DFT results

DFT (r2SCAN) gives LiPtBi<sub>2</sub> in #164 a hyperbolic window width of 0.00 eV and a ⟨ε<sub>2</sub>^inter⟩ (800–2500 nm) of 31.
DFT (r2SCAN) gives HfTa<sub>3</sub>Nb in #63 an average volume per atom of 19 Å³/atom.